First-principles data

Within HSE06 on r2SCAN geometries, an O atom (bonded to 2 In and 1 Ga; to 2 In and 1 Zn without the defect; 2.08 Å from the defect) at an O vacancy (charge +2; the missing O was bonded to 2 In and 1 Ga; nearest metals In at 2.2 Å, Ga at 2.3 Å, Zn at 2.8 Å and In at 3.3 Å) in amorphous InGaZnO4 of low density (4.75 g/cm³) (remark: such values missed their lab check; a learned potential made the glass; includes a lasting rearrangement of the glass) is found to have a quadrupole coupling C_Q of ¹⁷O of 5.27 MHz. The band of the Si-O stretch of OH bonded to Si (mixed with the bend of OH bonded to Si; motion of the slab's own bonds; 3 modes per cell) at the reacting site before the step O-H* + SiMe2(NMe2)2 → O-SiMe(NMe2)2* + CH4 on α-cristobalite SiO2(101) with 4.9 single silanols per nm² (1.6 nm² cell) was studied in r2SCAN+rVV10 (remark: such values missed their lab check in r2SCAN+rVV10), where its harmonic wavenumber of the band's lowest mode equals 891 cm-1, its harmonic wavenumber of the band's highest mode equals 917 cm-1, its harmonic wavenumber (as seen by a field normal to the surface) equals 914 cm-1 and its harmonic wavenumber (as seen by a field parallel to the surface) equals 900 cm-1. Within r2SCAN meta-GGA, wz-GaN:Mg,Si with 8.33% Mg and 8.33% Si as percentages of all cation sites (stress-free, one quasi-random Ga40Mg4Si4N48 cell) (remark: not checked against measurements) is found to have a static permittivity perpendicular to c (at fixed strain) of 9.65 and a static permittivity along c (at fixed strain) of 10.70. The reaction O-Hf(NEt2)3* + H2O → O-Hf(NEt2)2(OH)* + HNEt2 (co-reactant's ligand exchange; following O-H* + Hf(NEt2)4 → O-Hf(NEt2)3* + HNEt2; the grafted Hf is bonded to two O of the surface) on hydroxylated monoclinic HfO₂(-111) with 2.3 terminal and 2.3 bridging OH/nm² (1.31 nm² cell) was studied in r2SCAN+rVV10 (remark: this method missed its lab check on barriers; a higher saddle may lie on the way; the barrier may be largely the molecule's release from another site), where its activation barrier (from the adsorbed state) equals 1.69 eV, its transition-state energy (relative to the separated reactants) equals 0.37 eV and its reverse barrier (from the adsorbed products) equals 0.78 eV. MoF₂ on the (110) surface of molybdenum precovered with 10.7 carbon atoms per nm² (1.12 nm² cell) was studied in rev-vdW-DF2 (remark: the surface itself rearranges; the layer rearranges into a higher form than its reference, and a lower one may exist; the layer has a lower arrangement that the search missed; may include a further rebuilding of the surface), where its net Bader charge on the adsorbate equals -0.27 e, its work function change on adsorption equals -0.32 eV and its highest harmonic wavenumber of the adsorbate equals 426 cm-1. the reaction Ru(acac)2* → Ru(acac)* + acac* on Ru(10-11) (acac: acetylacetonate) was studied in RPBE//rev-vdW-DF2 (remark: no saddle, and the path may rise further), where its energy of the proposed path's top above the adsorbed reactant equals 0.79 eV. Within one-shot HSE06 on r2SCAN+rVV10 orbitals and geometries, a free-standing (110) film of 10 cation layers cut from rock salt (Fm-3m) MgO (2×2 cell, with 2 HF taken up on each face per 50 Å² cell) (remark: not checked against measurements; sensitive to the arrangement of H; the k-mesh can miss a band edge) is found to have an ionisation energy (mean of both faces) of 7.55 eV, an electron affinity (mean of both faces) of 2.16 eV and a calculated band gap (counting any surface states) of 5.40 eV. Ga_{Al}–C_{Al} in sapphire (Al₂O₃) (charge +1, C1 symmetry, local vibrational mode: the highest of 3) was studied in PBEsol at r2SCAN's lattice (remark: its lab check passed, but had no case like this), where its harmonic wavenumber equals 1402 cm-1. A Ga atom (bonded to 4 O; to 5 O without the defect; 2.36 Å from the defect) at an O vacancy (charge +2; the missing O was bonded to 2 Ga and 2 Zn; nearest metals Zn at 1.6 Å, Zn at 2.1 Å, Ga at 2.4 Å, Ga at 2.9 Å and Zn at 3.1 Å) in amorphous Ga-Zn oxide (Ga:Zn = 1:2) was studied in r2SCAN meta-GGA (remark: not checked against measurements; a learned potential made the glass; includes a lasting rearrangement of the glass; without the cell's charged background, about 0.2 eV higher per unit of positive charge; with the core hole its sign may differ), where its initial-state Ga 1s binding-energy shift (relative to its element's mean in the defect-free film) equals 0.48 eV and its initial-state Ga 1s binding-energy shift (relative to the same atom without the defect) equals 0.03 eV. Within rev-vdW-DF2, the band of the Ge-Cl stretch of Cl bonded to Ge (one mode per cell) at the reacting site before the step SiCl2(g) + Cl* → SiCl3* (at a surface Ge atom next to Ge) on Si(001)-(2×1) surface covered with adsorbed chlorine (2.4 nm² cell) is found to have a harmonic wavenumber of 386 cm-1. A Hf atom (bonded to 3 O at 1.92 to 2.04 Å and 1 N at 1.95 Å; bonded to the added N; 3.0 Å into the monoclinic HfO2(010) from the electrode's outer plane) at N on O's site (2.1 Å into the monoclinic HfO2(010) from the electrode's outer plane) in a stack of monoclinic HfO2(010) between TiN(001) electrodes was studied in LAK ΔSCF on r2SCAN geometries (remark: atoms' shifts narrowly missed their lab check; one small model of the interface; the stack has a lower, rebuilt form; includes a wider rearrangement of the stack; atoms move off their sites; a final state screened by an electron from the metal, up to 1 eV under the poorly screened one; the oxide's binding energies are probably too high), where its difference of the Hf 4f binding energy from that of gaseous HfF4 (the solid's counted from the Fermi level, and the gas's from the vacuum level) equals -8.77 eV. the bimolecular gas-phase exchange SiH(CH₃)₃ + SiH₂Cl₂ → SiCl(CH₃)₃ + SiH₃Cl was studied in ωB97X-D3(BJ), where its Si-H distance (reacting bond in the first reactant) equals 1.49 Å, its Si-H Mayer bond order (reacting bond in the first reactant) equals 0.94, its Hirshfeld charge on the Si in the first reactant equals 0.36 e, its Si-Cl distance (reacting bond in the second reactant) equals 2.04 Å, its Si-Cl Mayer bond order (reacting bond in the second reactant) equals 1.18 and its Hirshfeld charge on the Si in the second reactant equals 0.35 e. Within rev-vdW-DF2//r2SCAN+rVV10, the reaction Mo(MeCp)(CO)2(NO) → O* + C8H7MoNO2* (Mo(MeCp)(CO)2(NO) = dicarbonyl(methylcyclopentadienyl)(nitrosyl)molybdenum) at a full inhibitor layer of butanethiol (bound by BuSH → C4H9S* + ½ H2; 5.6 per nm²) on TiN(100) (clean surface) (1.78 nm² cell) (remark: not checked against measurements; a structure isn't fully relaxed; the inhibitors move aside, over an unknown barrier; the reference layer relaxed to a lower form; the top may be a constrained point on the way into the layer) is found to have a transition-state energy (relative to the separated reactants) of 5.90 eV and a shift of the transition-state energy by the inhibitor (inhibited less uninhibited surface, each at its best site) of 7.66 eV. An O atom (bonded to 2 In, 1 Ga and 1 Zn; 3.94 Å from the defect) at an O vacancy (charge 0; the missing O was bonded to 4 In; nearest metals In at 1.7 Å, In at 2.1 Å, In at 2.2 Å, In at 2.4 Å and Ga at 3.4 Å) in amorphous In-Ga-Zn-O (In:Ga:Zn = 3:1:2) was studied in LAK on r2SCAN geometries (remark: such values missed their lab check; a learned potential made the glass; includes a lasting rearrangement of the glass; the sign means little, as η is near 1), where its quadrupole coupling C_Q of ¹⁷O equals -3.01 MHz. Within ωB97M-V//ωB97X-D3(BJ), the NH⁺ + Si + 2e⁻ channel in electron ionization of gaseous HNSi (parent molecule: iminosilylene) (remark: not checked against measurements; a ground state's spin is unsure) is found to have a thermochemical threshold energy at 0 K of 20.04 eV. Within r2SCAN+rVV10//rev-vdW-DF2, Ti(CH₃) adsorbed on C54-TiSi₂(111) with Si termination (remark: the same calculation in rev-vdW-DF2 missed its lab check) is found to have a formation energy (against Ti(s), CH4(g) and H2(g)) of -0.17 eV.